Relaxed structures from a DFT study of the reaction O-H* + SiMe(OMe)3 → O-SiMe(OMe)2* + MeOH (first ligand exchange) on hydroxylated α-Al2O3(0001), with 15.3 bridging OH per nm²

They can include metastable forms, forms that only their symmetry keeps from distorting, and reference structures, such as a clean host or a free molecule. Many lattices were held, and may come from another functional. Learned potentials proposed many of the starting structures, and made any amorphous part.

A slab (49 Al, 4 C, 33 H, 87 O and 1 Si atoms), relaxed in r2SCAN+rVV10 with the first 35 atoms held:
174
Lattice="12.5758 0 0 -6.2879 10.891 0 0 0 27.5" pbc="T T F"
Al 0.001 0 6
Al 8.085 1.556 6
Al 3.594 3.112 6
Al -0.897 4.668 6
Al 7.187 6.224 6
Al 2.696 7.78 6
Al -1.796 9.335 6
O 11.002 0.59 6.137
O 1.299 1.069 6.137
O 3.871 1.453 6.137
O 6.511 2.146 6.137
O 9.383 2.625 6.137
O -0.621 3.009 6.137
O 2.019 3.702 6.137
O 4.892 4.181 6.137
O 7.464 4.565 6.137
O -2.472 5.258 6.137
O 0.401 5.737 6.137
O 2.972 6.121 6.137
O 5.612 6.814 6.137
O -4.091 7.293 6.137
O -1.519 7.677 6.137
O 1.121 8.369 6.137
O 3.994 8.848 6.137
O 6.565 9.233 6.137
O -3.37 9.925 6.137
O -0.498 10.404 6.137
O 2.074 10.789 6.137
Al 5.391 1.038 7.002
Al 0.899 2.594 7.002
Al 8.984 4.149 7.002
Al 4.492 5.705 7.002
Al 0.001 7.261 7.002
Al -4.491 8.817 7.002
Al 3.594 10.373 7.002
Al 2.696 0.519 7.278
Al 10.78 2.075 7.279
Al 6.289 3.631 7.279
Al 1.797 5.187 7.278
Al -2.694 6.743 7.279
Al 5.39 8.298 7.28
Al 0.899 9.854 7.279
O 4.276 0.066 8.278
O 6.788 0.559 8.277
O 9.599 0.932 8.278
O -0.216 1.621 8.279
O 2.296 2.113 8.273
O 5.108 2.488 8.276
O 7.869 3.179 8.28
O 10.38 3.671 8.277
O 0.614 4.043 8.275
O 3.379 4.735 8.276
O 5.89 5.227 8.277
O 8.7 5.6 8.279
O -1.115 6.29 8.278
O 1.398 6.782 8.277
O 4.209 7.156 8.279
O 6.97 7.846 8.281
O -3.093 8.339 8.277
O -0.283 8.711 8.277
O 2.48 9.402 8.28
O 4.991 9.894 8.278
O -4.774 10.267 8.278
Al 8.087 1.555 9.149
Al 3.593 3.11 9.144
Al -0.897 4.667 9.15
Al -1.795 9.335 9.149
Al 0.003 -0.001 9.151
Al 7.187 6.223 9.15
Al 2.696 7.778 9.154
Al 5.388 1.038 9.607
Al 0.896 2.594 9.605
Al 8.98 4.151 9.607
Al 4.488 5.706 9.606
Al -0.002 7.262 9.606
Al -4.493 8.82 9.608
Al 3.592 10.371 9.608
O 2.207 3.591 10.447
O 8.362 0.122 10.461
O 11.186 0.477 10.467
O 1.112 0.964 10.464
O 3.869 1.677 10.455
O 6.696 2.033 10.465
O 9.195 2.521 10.463
O -0.625 3.231 10.457
O 4.709 4.076 10.459
O 7.463 4.79 10.462
O -2.288 5.144 10.469
O 0.208 5.629 10.455
O 2.969 6.344 10.46
O 5.796 6.7 10.468
O 8.297 7.188 10.464
O -1.52 7.902 10.461
O 1.305 8.257 10.464
O 3.805 8.742 10.467
O 6.565 9.457 10.464
O -3.186 9.815 10.466
O -0.684 10.299 10.462
Al 2.699 0.521 11.392
Al 10.779 2.075 11.379
Al 6.29 3.628 11.385
Al 1.79 5.18 11.379
Al -2.693 6.741 11.38
Al 5.389 8.297 11.384
Al 0.901 9.851 11.382
Al 12.556 0.021 11.718
Al 8.063 1.574 11.716
Al 3.573 3.133 11.703
Al -0.912 4.687 11.72
Al 7.165 6.244 11.717
Al 2.667 7.789 11.727
Al -1.818 9.359 11.716
O 6.944 0.44 12.609
O 9.607 1.103 12.565
O -0.415 1.551 12.622
O 2.446 2.008 12.585
H 0.334 2.176 12.601
O 5.111 2.657 12.558
O 7.665 3.096 12.626
O -2.037 3.555 12.613
H 8.421 3.71 12.644
O 0.627 4.206 12.551
O 3.17 4.654 12.605
O 6.05 5.107 12.616
H 3.905 5.292 12.599
O 8.708 5.77 12.567
O -1.315 6.215 12.622
O 1.53 6.661 12.586
H -0.554 6.826 12.622
O 4.215 7.317 12.565
O 6.764 7.766 12.626
O -2.941 8.221 12.605
H 7.518 8.382 12.644
O -0.279 8.884 12.567
O 2.272 9.316 12.628
O 5.146 9.778 12.612
H 3.029 9.928 12.647
O -4.769 10.438 12.57
O -2.222 10.875 12.626
H 4.811 0.61 12.656
H 7.356 0.149 13.427
H -1.609 3.255 13.42
H 6.48 4.798 13.419
H -2.526 7.934 13.424
H 5.563 9.478 13.425
H 9.761 1.388 13.466
H 2.812 1.831 13.458
H 5.255 2.895 13.475
H 0.874 4.439 13.455
H 8.86 6.06 13.467
H 1.791 6.371 13.467
H 4.372 7.579 13.473
H -0.121 9.177 13.465
H -4.59 10.732 13.464
H 4.412 5.12 14.674
H 0.869 1.862 14.848
H -0.588 5.659 14.906
O 1.341 5.04 15.193
O 2.67 2.673 15.519
H 1.99 0.748 15.676
C 1.58 1.763 15.676
C 4.17 5.046 15.736
C 0.011 5.21 15.703
H -0.425 4.245 15.983
Si 2.539 4.24 15.986
H 4.963 4.478 16.234
H 4.163 6.054 16.161
H 1.057 1.924 16.626
H 0.021 5.855 16.585
O 2.04 4.276 17.552
H 3.013 2.584 18.294
C 2.757 3.612 18.58
H 3.683 4.146 18.824
H 2.128 3.581 19.472

A slab (49 Al, 4 C, 33 H, 87 O and 1 Si atoms), relaxed in r2SCAN+rVV10 with the first 35 atoms held:
174
Lattice="12.5758 0 0 -6.2879 10.891 0 0 0 27.5" pbc="T T F"
Al 0.001 0 6
Al 8.085 1.556 6
Al 3.594 3.112 6
Al -0.897 4.668 6
Al 7.187 6.224 6
Al 2.696 7.78 6
Al -1.796 9.335 6
O 11.002 0.59 6.137
O 1.299 1.069 6.137
O 3.871 1.453 6.137
O 6.511 2.146 6.137
O 9.383 2.625 6.137
O -0.621 3.009 6.137
O 2.019 3.702 6.137
O 4.892 4.181 6.137
O 7.464 4.565 6.137
O -2.472 5.258 6.137
O 0.401 5.737 6.137
O 2.972 6.121 6.137
O 5.612 6.814 6.137
O -4.091 7.293 6.137
O -1.519 7.677 6.137
O 1.121 8.369 6.137
O 3.994 8.848 6.137
O 6.565 9.233 6.137
O -3.37 9.925 6.137
O -0.498 10.404 6.137
O 2.074 10.789 6.137
Al 5.391 1.038 7.002
Al 0.899 2.594 7.002
Al 8.984 4.149 7.002
Al 4.492 5.705 7.002
Al 0.001 7.261 7.002
Al -4.491 8.817 7.002
Al 3.594 10.373 7.002
Al 2.696 0.519 7.279
Al 10.78 2.075 7.279
Al 6.288 3.631 7.279
Al 1.798 5.187 7.278
Al -2.695 6.743 7.279
Al 5.39 8.298 7.279
Al 0.9 9.855 7.279
O 4.276 0.066 8.28
O 6.788 0.559 8.278
O 9.599 0.932 8.278
O -0.215 1.622 8.281
O 2.296 2.114 8.277
O 5.107 2.485 8.276
O 7.869 3.178 8.28
O 10.381 3.671 8.277
O 0.616 4.043 8.278
O 3.376 4.733 8.275
O 5.89 5.225 8.274
O 8.7 5.6 8.278
O -1.114 6.29 8.28
O 1.395 6.783 8.276
O 4.208 7.155 8.274
O 6.974 7.848 8.276
O -3.092 8.339 8.277
O -0.282 8.711 8.279
O 2.479 9.401 8.28
O 4.991 9.894 8.279
O -4.773 10.268 8.279
Al 3.595 3.111 9.145
Al -0.897 4.667 9.148
Al 7.185 6.224 9.148
Al -1.795 9.334 9.15
Al 8.087 1.555 9.151
Al 2.697 7.776 9.15
Al -6.286 10.888 9.154
Al 5.389 1.038 9.607
Al 0.895 2.591 9.606
Al 8.978 4.152 9.608
Al 4.492 5.707 9.605
Al -0.001 7.263 9.607
Al -4.494 8.817 9.608
Al 3.592 10.371 9.609
O 4.7 4.066 10.448
O 2.962 6.341 10.445
O 5.806 6.71 10.444
O 8.362 0.124 10.462
O 11.188 0.478 10.467
O 1.112 0.964 10.466
O 3.869 1.674 10.462
O 6.694 2.034 10.466
O 9.197 2.522 10.464
O -0.62 3.234 10.463
O 2.199 3.584 10.466
O 7.461 4.79 10.46
O -2.287 5.144 10.466
O 0.213 5.634 10.464
O 8.302 7.188 10.464
O -1.519 7.901 10.463
O 1.304 8.255 10.471
O 3.803 8.74 10.463
O 6.565 9.457 10.464
O -3.184 9.811 10.467
O -0.684 10.299 10.464
Al 2.696 0.515 11.382
Al 10.781 2.073 11.384
Al 6.284 3.63 11.387
Al 1.799 5.185 11.371
Al -2.693 6.74 11.382
Al 5.391 8.296 11.39
Al 0.902 9.856 11.382
Al 12.556 0.017 11.724
Al 8.062 1.585 11.719
Al 3.575 3.124 11.709
Al -0.918 4.686 11.715
Al 7.165 6.241 11.713
Al 2.677 7.799 11.72
Al -1.817 9.354 11.717
O 5.993 5.128 12.535
O 4.223 7.341 12.527
O 6.939 0.445 12.606
H 4.829 0.599 12.644
O 9.602 1.106 12.567
O -0.42 1.542 12.629
O 2.457 1.998 12.619
O 5.11 2.666 12.576
O 7.652 3.104 12.625
O -2.034 3.553 12.613
H 8.39 3.738 12.648
O 0.625 4.221 12.575
O 3.187 4.662 12.598
H 3.955 5.262 12.554
O 8.706 5.763 12.561
O -1.318 6.208 12.628
O 1.572 6.658 12.626
H -0.567 6.828 12.647
O 6.765 7.756 12.632
O -2.937 8.218 12.611
O -0.275 8.879 12.568
O 2.272 9.326 12.626
O 5.138 9.783 12.598
H 3.037 9.93 12.637
O -4.763 10.434 12.564
O -2.216 10.877 12.626
H 0.335 2.156 12.653
H 7.518 8.374 12.652
H 7.351 0.159 13.426
H 2.892 1.68 13.416
H -1.607 3.252 13.421
H 2.039 6.345 13.407
H -2.522 7.924 13.427
H 5.478 9.459 13.436
H 9.768 1.384 13.468
H 5.293 2.936 13.479
H 0.745 4.566 13.462
H 6.092 4.902 13.463
H 8.862 6.037 13.465
H 4.425 7.242 13.462
H -0.117 9.168 13.467
H -4.602 10.696 13.47
H 2.763 3.798 14.726
H 2.918 8.355 14.944
H 7.648 4.469 15.13
H 6.997 6.125 15.295
O 4.018 6.659 15.283
O 5.621 4.554 15.377
C 6.922 5.092 15.657
C 3.037 7.602 15.727
C 2.883 4.021 15.791
H 2.066 7.118 15.889
Si 4.263 5.217 16.019
H 1.942 4.437 16.166
H 3.07 3.09 16.335
H 7.126 5.072 16.731
H 3.359 8.072 16.659
O 4.507 5.583 17.6
H 5.377 3.802 18.265
C 4.665 4.573 18.584
H 3.707 4.089 18.81
H 5.043 5.039 19.496

A slab (49 Al, 4 C, 33 H, 87 O and 1 Si atoms), relaxed in r2SCAN+rVV10 with the first 35 atoms held:
174
Lattice="12.5758 0 0 -6.2879 10.891 0 0 0 27.5" pbc="T T F"
Al 0.001 0 6
Al 8.085 1.556 6
Al 3.594 3.112 6
Al -0.897 4.668 6
Al 7.187 6.224 6
Al 2.696 7.78 6
Al -1.796 9.335 6
O 11.002 0.59 6.137
O 1.299 1.069 6.137
O 3.871 1.453 6.137
O 6.511 2.146 6.137
O 9.383 2.625 6.137
O -0.621 3.009 6.137
O 2.019 3.702 6.137
O 4.892 4.181 6.137
O 7.464 4.565 6.137
O -2.472 5.258 6.137
O 0.401 5.737 6.137
O 2.972 6.121 6.137
O 5.612 6.814 6.137
O -4.091 7.293 6.137
O -1.519 7.677 6.137
O 1.121 8.369 6.137
O 3.994 8.848 6.137
O 6.565 9.233 6.137
O -3.37 9.925 6.137
O -0.498 10.404 6.137
O 2.074 10.788 6.137
Al 5.39 1.038 7.002
Al 0.899 2.594 7.002
Al 8.984 4.149 7.002
Al 4.492 5.705 7.002
Al 0.001 7.261 7.002
Al -4.49 8.817 7.002
Al 3.594 10.373 7.002
Al 2.695 0.519 7.279
Al 10.78 2.074 7.279
Al 6.289 3.631 7.278
Al 1.798 5.187 7.279
Al -2.694 6.742 7.28
Al 5.39 8.298 7.279
Al 0.899 9.854 7.279
O 4.276 0.067 8.28
O 6.788 0.56 8.277
O 9.599 0.932 8.278
O -0.215 1.622 8.28
O 2.296 2.114 8.277
O 5.108 2.488 8.278
O 7.869 3.178 8.28
O 10.381 3.671 8.278
O 0.616 4.043 8.277
O 3.378 4.733 8.277
O 5.89 5.226 8.276
O 8.7 5.599 8.278
O -1.115 6.291 8.279
O 1.396 6.783 8.275
O 4.209 7.155 8.277
O 6.971 7.847 8.279
O -3.093 8.339 8.278
O -0.283 8.712 8.277
O 2.479 9.402 8.279
O 4.991 9.894 8.278
O -4.774 10.267 8.279
Al 8.088 1.555 9.149
Al 3.594 3.111 9.147
Al 7.186 6.223 9.149
Al -1.794 9.334 9.148
Al -0.895 4.667 9.15
Al 2.695 7.777 9.152
Al -6.288 10.889 9.153
Al 5.389 1.039 9.606
Al 0.895 2.593 9.608
Al 8.982 4.151 9.606
Al 4.488 5.709 9.607
Al 0 7.261 9.607
Al -4.496 8.819 9.608
Al 3.592 10.369 9.609
O 2.962 6.341 10.446
O 8.361 0.123 10.46
O 11.187 0.478 10.466
O 1.112 0.964 10.466
O 3.87 1.678 10.46
O 6.696 2.034 10.465
O 9.196 2.521 10.463
O -0.621 3.232 10.463
O 2.202 3.587 10.465
O 4.707 4.076 10.459
O 7.464 4.79 10.461
O -2.287 5.144 10.466
O 0.209 5.628 10.458
O 5.802 6.7 10.462
O 8.301 7.188 10.463
O -1.518 7.903 10.462
O 1.303 8.26 10.463
O 3.803 8.739 10.462
O 6.562 9.456 10.465
O -3.186 9.813 10.466
O -0.684 10.301 10.462
Al 2.695 0.519 11.382
Al 10.782 2.072 11.383
Al 6.29 3.632 11.378
Al 1.795 5.188 11.384
Al -2.69 6.741 11.379
Al 5.383 8.294 11.396
Al 0.902 9.851 11.38
Al 12.554 0.016 11.724
Al 8.063 1.578 11.715
Al 3.573 3.132 11.71
Al -0.917 4.686 11.718
Al 7.168 6.246 11.713
Al 2.674 7.788 11.722
Al -1.819 9.357 11.713
O 4.218 7.324 12.538
O 6.944 0.442 12.611
H 4.825 0.603 12.639
O 9.603 1.104 12.566
O -0.423 1.541 12.628
O 2.456 2 12.612
O 5.116 2.659 12.561
O 7.662 3.1 12.625
O -2.041 3.553 12.61
H 8.42 3.712 12.642
O 0.621 4.216 12.577
O 3.177 4.658 12.607
O 6.048 5.114 12.614
H 3.92 5.289 12.611
O 8.709 5.767 12.563
O -1.317 6.212 12.624
O 1.537 6.663 12.58
H -0.553 6.818 12.636
O 6.772 7.769 12.623
O -2.937 8.22 12.609
H 7.52 8.393 12.635
O -0.281 8.891 12.576
O 2.272 9.32 12.622
O 5.129 9.782 12.595
H 3.041 9.918 12.639
O -4.765 10.436 12.566
O -2.217 10.879 12.625
H 0.33 2.159 12.652
H 7.376 0.151 13.42
H 2.875 1.696 13.423
H -1.623 3.261 13.425
H 6.477 4.801 13.417
H -2.51 7.922 13.417
H 9.768 1.381 13.467
H 5.29 2.916 13.467
H 0.78 4.526 13.471
H 8.886 6.036 13.465
H 1.833 6.409 13.465
H 4.394 7.329 13.487
H -0.153 9.232 13.462
H 5.445 9.481 13.45
H -4.607 10.707 13.471
H 3.447 3.924 14.754
H 1.833 8.369 14.841
H 6.555 7.191 14.887
O 4.594 6.834 15.323
O 1.998 6.373 15.408
H 0.348 7.584 15.436
C 1.426 7.678 15.586
C 5.968 6.778 15.711
C 3.628 4.132 15.814
H 6.286 5.744 15.893
H 4.631 3.788 16.086
Si 3.436 5.946 16.064
H 2.907 3.563 16.409
H 6.127 7.357 16.626
H 1.623 8.054 16.595
O 3.513 6.388 17.641
H 1.614 6.021 18.421
C 2.672 5.829 18.638
H 2.819 4.746 18.726
H 2.923 6.293 19.594

A slab (49 Al, 3 C, 29 H, 86 O and 1 Si atoms), relaxed in r2SCAN+rVV10 with the first 35 atoms held:
168
Lattice="12.5758 0 0 -6.2879 10.891 0 0 0 27.5" pbc="T T F"
Al 0.001 0 6
Al 8.085 1.556 6
Al 3.594 3.112 6
Al -0.897 4.668 6
Al 7.187 6.224 6
Al 2.696 7.78 6
Al -1.796 9.335 6
O 11.002 0.59 6.137
O 1.299 1.069 6.137
O 3.871 1.453 6.137
O 6.511 2.146 6.137
O 9.383 2.625 6.137
O -0.621 3.009 6.137
O 2.019 3.702 6.137
O 4.892 4.181 6.137
O 7.464 4.565 6.137
O -2.472 5.258 6.137
O 0.401 5.737 6.137
O 2.972 6.121 6.137
O 5.612 6.814 6.137
O -4.091 7.293 6.137
O -1.519 7.677 6.137
O 1.121 8.369 6.137
O 3.994 8.848 6.137
O 6.565 9.233 6.137
O -3.37 9.925 6.137
O -0.498 10.404 6.137
O 2.074 10.789 6.137
Al 5.391 1.038 7.002
Al 0.899 2.594 7.002
Al 8.984 4.149 7.002
Al 4.492 5.705 7.002
Al 0.001 7.261 7.002
Al -4.491 8.817 7.002
Al 3.594 10.373 7.002
Al 2.696 0.519 7.278
Al 10.78 2.075 7.278
Al 6.289 3.631 7.279
Al 1.797 5.188 7.28
Al -2.694 6.742 7.278
Al 5.39 8.299 7.28
Al 0.899 9.855 7.279
O 4.277 0.066 8.277
O 6.789 0.559 8.277
O 9.599 0.932 8.279
O -0.214 1.623 8.278
O 2.297 2.116 8.276
O 5.108 2.487 8.277
O 7.87 3.178 8.279
O 10.38 3.671 8.274
O 0.618 4.046 8.279
O 3.376 4.737 8.285
O 5.888 5.226 8.274
O 8.7 5.599 8.276
O -1.11 6.288 8.278
O 1.4 6.782 8.279
O 4.203 7.152 8.286
O 6.97 7.847 8.277
O -3.094 8.339 8.273
O -0.279 8.71 8.277
O 2.478 9.403 8.279
O 4.991 9.895 8.276
O -4.773 10.268 8.276
Al 0.003 0.001 9.148
Al 3.596 3.109 9.149
Al -0.896 4.665 9.146
Al 7.185 6.221 9.145
Al -1.794 9.332 9.149
Al 8.087 1.554 9.153
Al 2.691 7.784 9.155
Al 5.391 1.034 9.607
Al 0.898 2.596 9.607
Al 8.981 4.148 9.604
Al 4.483 5.706 9.612
Al 0.001 7.264 9.61
Al -4.49 8.82 9.602
Al 3.591 10.375 9.608
O -0.625 3.236 10.449
O -1.532 7.895 10.444
O 8.362 0.119 10.464
O 11.189 0.48 10.464
O 1.114 0.966 10.462
O 3.873 1.676 10.458
O 6.699 2.032 10.463
O 9.198 2.52 10.464
O 2.209 3.585 10.466
O 4.71 4.075 10.461
O 7.464 4.788 10.458
O -2.285 5.145 10.457
O 0.225 5.644 10.478
O 2.954 6.339 10.494
O 5.803 6.699 10.453
O 8.295 7.188 10.456
O 1.315 8.251 10.472
O 3.808 8.742 10.455
O 6.568 9.461 10.454
O -3.186 9.813 10.462
O -0.685 10.294 10.458
Al 2.699 0.517 11.38
Al 10.782 2.078 11.382
Al 6.296 3.627 11.378
Al 1.8 5.164 11.412
Al -2.701 6.74 11.368
Al 5.402 8.304 11.365
Al 0.898 9.851 11.393
Al 12.556 0.027 11.718
Al 8.067 1.57 11.724
Al 3.582 3.124 11.713
Al -0.916 4.69 11.708
Al 7.163 6.243 11.712
Al 2.691 7.795 11.725
Al -1.817 9.355 11.717
O 0.62 4.225 12.543
O 4.257 7.32 12.514
O -0.274 8.889 12.519
O 6.933 0.444 12.594
H 4.835 0.583 12.643
O 9.612 1.102 12.564
O -0.418 1.551 12.62
O 2.457 2 12.612
H 0.334 2.17 12.637
O 5.123 2.654 12.56
O 7.667 3.098 12.624
O -2.038 3.563 12.605
H 8.425 3.708 12.642
O 3.187 4.647 12.617
O 6.049 5.108 12.612
H 3.932 5.275 12.621
O 8.706 5.767 12.557
O -1.322 6.222 12.607
H -0.609 6.882 12.558
O 6.773 7.769 12.615
O -2.945 8.221 12.598
H 7.533 8.379 12.635
O 2.282 9.314 12.63
O 5.148 9.78 12.601
O -4.766 10.439 12.561
O -2.222 10.877 12.62
H 3.03 9.937 12.656
O 1.624 6.7 12.771
H 7.247 0.131 13.446
H 2.878 1.689 13.419
H -1.627 3.277 13.426
H 6.479 4.804 13.417
H 4.469 7.505 13.427
H -2.558 7.944 13.434
H 5.549 9.478 13.421
H 9.774 1.362 13.471
H 5.3 2.912 13.465
H 0.742 4.469 13.474
H 8.868 6.047 13.459
H -0.054 8.772 13.453
H -4.6 10.705 13.466
Si 1.575 6.71 14.388
H 2.85 4.079 14.936
O 0.363 7.727 14.874
O 1.122 5.234 14.992
H 3.369 8.273 15.012
H 3.954 6.586 15.14
H -1.357 6.599 15.164
C 3.099 7.252 15.296
C 2.01 4.298 15.601
C -0.748 7.351 15.676
H 1.448 3.379 15.784
H -1.345 8.25 15.856
H 2.878 7.26 16.369
H 2.379 4.682 16.558
H -0.424 6.945 16.64

A slab (49 Al, 3 C, 29 H, 86 O and 1 Si atoms), relaxed in r2SCAN+rVV10 with the first 35 atoms held:
168
Lattice="12.5758 0 0 -6.2879 10.891 0 0 0 27.5" pbc="T T F"
Al 0.001 0 6
Al 8.085 1.556 6
Al 3.594 3.112 6
Al -0.897 4.668 6
Al 7.187 6.224 6
Al 2.696 7.78 6
Al -1.796 9.335 6
O 11.002 0.59 6.137
O 1.299 1.069 6.137
O 3.871 1.453 6.137
O 6.511 2.146 6.137
O 9.383 2.625 6.137
O -0.621 3.009 6.137
O 2.019 3.702 6.137
O 4.892 4.181 6.137
O 7.464 4.565 6.137
O -2.472 5.258 6.137
O 0.401 5.737 6.137
O 2.972 6.121 6.137
O 5.612 6.814 6.137
O -4.091 7.293 6.137
O -1.519 7.677 6.137
O 1.121 8.369 6.137
O 3.994 8.848 6.137
O 6.565 9.233 6.137
O -3.37 9.925 6.137
O -0.498 10.404 6.137
O 2.074 10.789 6.137
Al 5.391 1.038 7.002
Al 0.899 2.594 7.002
Al 8.984 4.149 7.002
Al 4.492 5.705 7.002
Al 0.001 7.261 7.002
Al -4.491 8.817 7.002
Al 3.594 10.373 7.002
Al 2.696 0.518 7.277
Al 10.78 2.075 7.279
Al 6.289 3.63 7.278
Al 1.797 5.188 7.281
Al -2.693 6.742 7.278
Al 5.389 8.301 7.28
Al 0.9 9.855 7.279
O 4.279 0.064 8.278
O 6.789 0.56 8.276
O 9.598 0.935 8.278
O -0.213 1.623 8.277
O 2.297 2.115 8.274
O 5.107 2.488 8.278
O 7.868 3.18 8.282
O 10.379 3.671 8.273
O 0.618 4.045 8.279
O 3.376 4.736 8.285
O 5.886 5.226 8.277
O 8.697 5.599 8.276
O -1.109 6.287 8.277
O 1.404 6.781 8.281
O 4.202 7.151 8.288
O 6.968 7.848 8.276
O -3.093 8.338 8.271
O -0.277 8.709 8.277
O 2.478 9.406 8.278
O 4.991 9.897 8.275
O -4.772 10.269 8.275
Al 3.594 3.108 9.145
Al -0.897 4.665 9.146
Al 7.182 6.226 9.141
Al -1.79 9.328 9.149
Al 0.002 0.001 9.151
Al 8.087 1.554 9.154
Al 2.692 7.789 9.16
Al 5.393 1.028 9.606
Al 0.894 2.593 9.607
Al 8.979 4.151 9.605
Al 4.482 5.708 9.611
Al 0.008 7.261 9.612
Al -4.489 8.822 9.599
Al 3.592 10.38 9.61
O -0.627 3.236 10.449
O 8.302 7.187 10.446
O -1.525 7.892 10.442
O 6.572 9.469 10.447
O 8.363 0.126 10.464
O 11.19 0.488 10.462
O 1.118 0.965 10.462
O 3.87 1.666 10.455
O 6.695 2.034 10.461
O 9.191 2.526 10.467
O 2.206 3.577 10.467
O 4.7 4.074 10.467
O 7.454 4.795 10.465
O -2.286 5.145 10.454
O 0.227 5.64 10.478
O 2.962 6.324 10.507
O 5.797 6.707 10.461
O 1.324 8.241 10.473
O 3.808 8.744 10.451
O -3.179 9.805 10.46
O -0.678 10.29 10.459
Al 2.701 0.497 11.379
Al 10.779 2.081 11.386
Al 6.284 3.63 11.364
Al 1.8 5.159 11.417
Al -2.693 6.738 11.366
Al 5.404 8.338 11.374
Al 0.913 9.844 11.394
Al -0.012 0.04 11.726
Al 8.059 1.582 11.728
Al 3.563 3.084 11.706
Al -0.915 4.689 11.709
Al 7.177 6.267 11.697
Al 2.717 7.779 11.735
Al -1.802 9.344 11.719
O 5.123 2.668 12.546
O 0.62 4.224 12.549
O -0.259 8.883 12.52
O 6.935 0.448 12.601
H 4.852 0.562 12.634
O 9.602 1.121 12.568
O -0.418 1.563 12.621
O 2.45 1.969 12.611
H 0.326 2.192 12.641
O 7.639 3.126 12.618
O -2.046 3.568 12.599
H 8.399 3.737 12.64
O 3.169 4.591 12.642
H 3.998 5.084 12.633
O 5.988 5.174 12.612
O 8.696 5.763 12.555
O -1.329 6.213 12.605
H -0.616 6.872 12.593
O 4.278 7.451 12.589
O 6.793 7.788 12.593
O -2.931 8.212 12.6
H 7.546 8.403 12.625
O 2.292 9.313 12.615
O 5.135 9.816 12.574
H 3.055 9.917 12.649
O -4.76 10.424 12.553
O -2.213 10.867 12.618
H 4.702 6.627 12.847
O 1.65 6.683 12.775
H 7.274 0.121 13.44
H 2.861 1.663 13.424
H -1.651 3.296 13.433
H 6.385 4.872 13.436
H -2.531 7.924 13.426
H 5.405 9.436 13.414
H 9.778 1.367 13.476
H 5.336 2.814 13.467
H 0.728 4.485 13.48
H 8.868 6.044 13.455
H -0.031 8.764 13.453
H -4.592 10.659 13.466
Si 1.656 6.69 14.394
O 0.474 7.761 14.849
H 2.785 3.992 14.988
O 1.118 5.236 14.994
H 3.556 8.111 15.005
H 4.023 6.415 15.108
C 3.211 7.12 15.301
C 1.946 4.27 15.634
H 1.337 3.383 15.826
C 0.135 7.95 16.214
H -0.825 8.469 16.261
H 3.012 7.117 16.379
H 2.324 4.652 16.588
H 0.041 6.99 16.734
H 0.888 8.562 16.723
